Computed values

[r2SCAN] InGa₂P₂Sb (Imm2, No. 44): volume = 25 Å³/atom
[r2SCAN] Zn₆S₅Se (C222, No. 21): volume = 20 Å³/atom